According to hybrid DFT (HSE06), a boron-for-aluminum substitution paired with a germanium-for-aluminum substitution (BAl–GeAl) in wurtzite aluminum nitride (space group P6$_3$mc) (charge 0, spin 1/2, about C1 symmetry, nucleus: N with 3 Al at 1.85 to 1.89 Å and 1 Ge at 2.03 Å, 2.03 Å from the atom with the most spin) (remark: this charge is never the stable one) has a smallest-magnitude principal value of the ¹⁴N hyperfine tensor of 74.2 MHz, a ¹⁴N principal hyperfine coupling constant (middle by magnitude) of 74.5 MHz, a principal ¹⁴N hyperfine coupling constant of largest magnitude of 97.7 MHz and a part of the ¹⁴N hyperfine constant a$_{iso}$ due to core-electron spin polarization of -6.55 MHz.